DFT results

Nb3V8Sb (P3m1), 121Sb Mössbauer spectrum / r²SCAN / isomer shift against InSb (Sb): 3.51 mm/s / quadrupole coupling (Sb): 0.04 mm/s / field gradient Vzz (Sb): -0.091 ×10²¹ V/m² / field gradient's asymmetry (Sb): 0.00
tetragonal SrEu2SbBr3 (#123), 121Sb Mössbauer effect / r²SCAN+rVV10 / isomer shift against InSb (Sb): 1.56 mm/s / quadrupole coupling (Sb): -0.31 mm/s / field gradient Vzz (Sb): 0.72 ×10²¹ V/m² / field gradient's asymmetry (Sb): 0.00
Ti5Sb3S (P63/mcm), 121Sb Mössbauer spectrum / r²SCAN / isomer shift against InSb (Sb): 1.67 mm/s / quadrupole coupling (Sb): -7.83 mm/s / field gradient Vzz (Sb): 17.9 ×10²¹ V/m² / field gradient's asymmetry (Sb): 0.35
rhombohedral InSbO3 (#148), 121Sb Mössbauer effect / r²SCAN+rVV10 / isomer shift against InSb (Sb): -2.49 mm/s / quadrupole coupling (Sb): 14.07 mm/s / field gradient Vzz (Sb): -32.1 ×10²¹ V/m² / field gradient's asymmetry (Sb): 0.00
Ti4C2SbTe (P-6m2), 121Sb Mössbauer spectrum / r²SCAN / isomer shift against InSb (Sb): -0.11 mm/s / quadrupole coupling (Sb): 11.64 mm/s / field gradient Vzz (Sb): -26.6 ×10²¹ V/m² / field gradient's asymmetry (Sb): 0.00
C1b MnRhSb, 121Sb Mössbauer effect / r²SCAN / isomer shift against InSb (Sb): 1.91 mm/s / quadrupole coupling (Sb): 0.00 mm/s
triclinic RbCuSbCl6 (#1), 121Sb Mössbauer effect / r²SCAN+rVV10 / isomer shift against InSb (Sb): -8.22 mm/s / quadrupole coupling (Sb): 6.44 mm/s / field gradient Vzz (Sb): -14.7 ×10²¹ V/m² / field gradient's asymmetry (Sb): 0.57
tetragonal Ru2HfSb (#123), 121Sb Mössbauer effect / r²SCAN / isomer shift against InSb (Sb): 2.54 mm/s / quadrupole coupling (Sb): -0.84 mm/s / field gradient Vzz (Sb): 1.92 ×10²¹ V/m² / field gradient's asymmetry (Sb): 0.00
cubic TmNiSb (#216), 121Sb Mössbauer effect / r²SCAN / isomer shift against InSb (Sb): 2.35 mm/s / quadrupole coupling (Sb): 0.00 mm/s
CsTl2SbCl6 (R3), 121Sb Mössbauer spectrum / r²SCAN+rVV10 / isomer shift against InSb (Sb): -9.76 mm/s / quadrupole coupling (Sb): 2.48 mm/s / field gradient Vzz (Sb): -5.66 ×10²¹ V/m² / field gradient's asymmetry (Sb): 0.00
tetragonal LaNiRhSbP (#129), 121Sb Mössbauer effect / r²SCAN / isomer shift against InSb (Sb): 1.99 mm/s / quadrupole coupling (Sb): -2.38 mm/s / field gradient Vzz (Sb): 5.42 ×10²¹ V/m² / field gradient's asymmetry (Sb): 0.00
monoclinic Mn2Pd6Sb (#12), 121Sb Mössbauer effect / r²SCAN / isomer shift against InSb (Sb): 1.77 mm/s / quadrupole coupling (Sb): 1.87 mm/s / field gradient Vzz (Sb): -4.26 ×10²¹ V/m² / field gradient's asymmetry (Sb): 0.87
orthorhombic Sc2CrSbO8 (#65), 121Sb Mössbauer effect / r²SCAN / isomer shift against InSb (Sb): 7.94 mm/s / quadrupole coupling (Sb): -4.61 mm/s / field gradient Vzz (Sb): 10.5 ×10²¹ V/m² / field gradient's asymmetry (Sb): 0.57
orthorhombic Mg6ZnSb (#38), 121Sb Mössbauer effect / r²SCAN / isomer shift against InSb (Sb): -0.83 mm/s / quadrupole coupling (Sb): -3.20 mm/s / field gradient Vzz (Sb): 7.31 ×10²¹ V/m² / field gradient's asymmetry (Sb): 0.66
Cs2Sb2OF10 (P2/c), 121Sb Mössbauer spectrum / r²SCAN / isomer shift against InSb (Sb): 9.69 mm/s / quadrupole coupling (Sb): 2.73 mm/s / field gradient Vzz (Sb): -6.23 ×10²¹ V/m² / field gradient's asymmetry (Sb): 0.48
La4Sb2PN2 (C2/m), 121Sb Mössbauer spectrum / r²SCAN+rVV10 / isomer shift against InSb (Sb): -0.18 mm/s / quadrupole coupling (Sb): -12.75 mm/s / field gradient Vzz (Sb): 29.1 ×10²¹ V/m² / field gradient's asymmetry (Sb): 0.92
tetragonal Ni15Al4Sb (#123), 121Sb Mössbauer effect / r²SCAN / isomer shift against InSb (Sb): 2.75 mm/s / quadrupole coupling (Sb): -2.81 mm/s / field gradient Vzz (Sb): 6.41 ×10²¹ V/m² / field gradient's asymmetry (Sb): 0.00
orthorhombic ZrNbSb (#62), 121Sb Mössbauer effect / r²SCAN / isomer shift against InSb (Sb): 2.56 mm/s / quadrupole coupling (Sb): -1.97 mm/s / field gradient Vzz (Sb): 4.49 ×10²¹ V/m² / field gradient's asymmetry (Sb): 0.32
CaAg5SbO6 (P-31c), 121Sb Mössbauer spectrum / r²SCAN / isomer shift against InSb (Sb): 7.38 mm/s / quadrupole coupling (Sb): 0.05 mm/s / field gradient Vzz (Sb): -0.119 ×10²¹ V/m² / field gradient's asymmetry (Sb): 0.00
Pt3Sn2Sb (Cmcm), 121Sb Mössbauer spectrum / r²SCAN / isomer shift against InSb (Sb): 0.20 mm/s
triclinic AuGaSb (#2), 121Sb Mössbauer effect / r²SCAN / isomer shift against InSb (Sb): -2.10 mm/s / quadrupole coupling (Sb): 3.32 mm/s / field gradient Vzz (Sb): -7.56 ×10²¹ V/m² / field gradient's asymmetry (Sb): 0.88
hexagonal Y4C2SbS (#187), 121Sb Mössbauer effect / r²SCAN / isomer shift against InSb (Sb): -0.43 mm/s / quadrupole coupling (Sb): 14.81 mm/s / field gradient Vzz (Sb): -33.8 ×10²¹ V/m² / field gradient's asymmetry (Sb): 0.00
CuNiSbS4 (Imma), 121Sb Mössbauer spectrum / r²SCAN / isomer shift against InSb (Sb): 0.41 mm/s / quadrupole coupling (Sb): 4.23 mm/s / field gradient Vzz (Sb): -9.64 ×10²¹ V/m² / field gradient's asymmetry (Sb): 0.24
Mg7Sb (Fm-3m), 121Sb Mössbauer spectrum / r²SCAN / isomer shift against InSb (Sb): -0.60 mm/s / quadrupole coupling (Sb): 0.00 mm/s
tetragonal In3SbSe2 (#139), 121Sb Mössbauer effect / r²SCAN+rVV10 / isomer shift against InSb (Sb): -0.58 mm/s / quadrupole coupling (Sb): -4.89 mm/s / field gradient Vzz (Sb): 11.1 ×10²¹ V/m² / field gradient's asymmetry (Sb): 0.00
orthorhombic MnSn2SbO8 (#65), 121Sb Mössbauer effect / r²SCAN / isomer shift against InSb (Sb): 8.48 mm/s / quadrupole coupling (Sb): 1.34 mm/s / field gradient Vzz (Sb): -3.05 ×10²¹ V/m² / field gradient's asymmetry (Sb): 0.09
tetragonal Hf3Sb (#82), 121Sb Mössbauer effect / r²SCAN / isomer shift against InSb (Sb): 2.43 mm/s / quadrupole coupling (Sb): -2.78 mm/s / field gradient Vzz (Sb): 6.33 ×10²¹ V/m² / field gradient's asymmetry (Sb): 0.14
LaSbAs2 (Cm), 121Sb Mössbauer spectrum / r²SCAN+rVV10 / isomer shift against InSb (Sb): -1.86 mm/s / quadrupole coupling (Sb): 8.79 mm/s / field gradient Vzz (Sb): -20.0 ×10²¹ V/m² / field gradient's asymmetry (Sb): 0.49
orthorhombic Ac2FeSbO7 (#74), 121Sb Mössbauer effect / r²SCAN / isomer shift against InSb (Sb): 7.32 mm/s / quadrupole coupling (Sb): -5.62 mm/s / field gradient Vzz (Sb): 12.8 ×10²¹ V/m² / field gradient's asymmetry (Sb): 0.18
tetragonal In4GeSb2Po (#121), 121Sb Mössbauer effect / r²SCAN+rVV10 / isomer shift against InSb (Sb): 0.37 mm/s / quadrupole coupling (Sb): -0.25 mm/s / field gradient Vzz (Sb): 0.57 ×10²¹ V/m² / field gradient's asymmetry (Sb): 0.00
cubic LaAu4Sb (#216), 121Sb Mössbauer effect / r²SCAN / isomer shift against InSb (Sb): -3.21 mm/s / quadrupole coupling (Sb): 0.00 mm/s
monoclinic Y6BiSb2Se3 (#12), 121Sb Mössbauer effect / r²SCAN+rVV10 / isomer shift against InSb (Sb): 1.69 mm/s / quadrupole coupling (Sb): -1.05 mm/s / field gradient Vzz (Sb): 2.39 ×10²¹ V/m² / field gradient's asymmetry (Sb): 0.00